DFT results

Task: estimate the r2SCAN meta-GGA result for In<sub>3</sub>Ir<sub>2</sub>Zr<sub>2</sub>Y (Amm2).
Answer: mean atomic volume 21.0 Å3/atom

Task: estimate the r2SCAN+rVV10 result for AgS2Cl (C2/m).
Answer: mean atomic volume 22.4 Å3/atom

Task: estimate the r2SCAN meta-GGA result for Pd<sub>2</sub>CoHf (P4/mmm).
Answer: mean atomic volume 14.9 Å3/atom

Task: estimate the r2SCAN meta-GGA result for Ti2FeCoPt2Al2 (P-4m2).
Answer: mean atomic volume 13.9 Å3/atom